1. MnRh₅ (Cmmm, no. 65): r²SCAN magnetization M 0.33 μB/atom